| crystal | system | functional | remark | result |
|---|---|---|---|---|
| gaseous AlMe2(AsH3) | name: (arsine)dimethylaluminium | B2GP-PLYP-D3(BJ)//ωB97X-D3(BJ) | not checked against measurements | first vertical ionization energy 6.05 eV; adiabatic ionisation energy 5.21 eV; vertical electron affinity 0.29 eV; adiabatic electron affinity EA_ad 0.67 eV; VDE of the anion 0.95 eV |
| gaseous GaCl2(Me-amd) | name: dichloro(N,N'-dimethylacetamidinato)gallium | B2GP-PLYP-D3(BJ)//ωB97X-D3(BJ) | not checked against measurements | first vertical ionization energy 8.65 eV; adiabatic ionisation energy 8.30 eV; AEA (anion rearranges) 0.32 eV; vertical detachment energy of the rearranged anion 2.98 eV |
| gaseous WCl2 | name: tungsten dichloride | r2SCAN-D4//ωB97X-D3(BJ) | not checked against measurements; a ground state's spin is unsure | first vertical ionization energy 8.16 eV; adiabatic ionisation energy 7.92 eV; vertical electron affinity 1.47 eV; adiabatic electron affinity EA_ad 1.65 eV; VDE of the anion 1.70 eV |
| gaseous Ni(PMe3) | name: (trimethylphosphine)nickel | B2GP-PLYP-D3(BJ)//ωB97X-D3(BJ) | not checked against measurements; the double hybrid and the other functionals disagree; a ground state's spin is unsure | first vertical ionization energy 6.59 eV; adiabatic ionisation energy 6.50 eV; adiabatic electron affinity for forming the anion as weakly bound fragments -1.07 eV |
| gaseous LaFCl2 | name: dichlorofluorolanthanum | r2SCAN-D4//ωB97X-D3(BJ) | - | first vertical ionization energy 10.52 eV |
| gaseous B2H6 | name: diborane | CCSD(T)//ωB97X-D3(BJ) | - | first vertical ionization energy 12.24 eV; adiabatic ionisation energy 11.27 eV |
| gaseous ReO2F | name: fluorodioxorhenium | r2SCAN-D4//ωB97X-D3(BJ) | not checked against measurements | first vertical ionization energy 10.11 eV; adiabatic ionisation energy 9.93 eV; vertical electron affinity 1.78 eV; adiabatic electron affinity EA_ad 2.12 eV; VDE of the anion 2.37 eV |
| gaseous RhH | name: rhodium monohydride | B2GP-PLYP-D3(BJ)//ωB97X-D3(BJ) | not checked against measurements; spin-contaminated | first vertical ionization energy 8.55 eV; vertical electron affinity 0.61 eV; adiabatic electron affinity EA_ad 0.62 eV; VDE of the anion 0.61 eV |
| gaseous TiCp2Cl2 | name: dichlorobis(cyclopentadienyl)titanium | ωB97M-V//ωB97X-D3(BJ) | not checked against measurements | first vertical ionization energy 8.50 eV; adiabatic ionisation energy 8.24 eV; vertical electron affinity 1.62 eV; adiabatic electron affinity EA_ad 2.09 eV; VDE of the anion 2.27 eV |
| gaseous Nb(SH)4 | name: tetrakis(sulfanyl)niobium | ωB97M-V//ωB97X-D3(BJ) | not checked against measurements | first vertical ionization energy 7.90 eV; adiabatic ionisation energy 7.44 eV |
| gaseous Zr(NH2)2(NMe2) | name: diamido(dimethylamido)zirconium | ωB97M-V//ωB97X-D3(BJ) | not checked against measurements | first vertical ionization energy 5.56 eV; adiabatic ionisation energy 5.50 eV; adiabatic electron affinity EA_ad 0.10 eV; VDE of the anion 0.30 eV |
| gaseous CF3OO | name: trifluoromethylperoxyl radical | PBE0-D3(BJ)//ωB97X-D3(BJ) | not checked against measurements | first vertical ionization energy 12.03 eV; adiabatic ionisation energy (cation relaxes to weakly associated fragments) 10.37 eV; vertical electron affinity 1.45 eV; VDE of the anion 2.95 eV |
| gaseous BH2Br | name: bromoborane | ωB97M-V//ωB97X-D3(BJ) | - | first vertical ionization energy 10.78 eV; adiabatic ionisation energy 10.69 eV |
| gaseous SH(NEt2) | name: (diethylamido)hydridosulfur | B2GP-PLYP-D3(BJ)//ωB97X-D3(BJ) | not checked against measurements | first vertical ionization energy 8.90 eV; adiabatic ionisation energy 7.49 eV; adiabatic electron affinity for forming the anion as weakly bound fragments 0.16 eV; vertical detachment energy (VDE) of the anion as a loosely bound fragment complex 2.57 eV |
| gaseous Mg(vinyl)Cl | name: chloro(vinyl)magnesium | r2SCAN-D4//ωB97X-D3(BJ) | not checked against measurements | first vertical ionization energy 9.55 eV; adiabatic ionisation energy 8.76 eV; adiabatic electron affinity EA_ad 0.76 eV; VDE of the anion 1.39 eV |
| gaseous HNO | name: nitroxyl | ωB97M-V//ωB97X-D3(BJ) | not checked against measurements | first vertical ionization energy 10.50 eV; adiabatic ionisation energy 10.11 eV; adiabatic electron affinity EA_ad 0.39 eV; VDE of the anion 0.83 eV |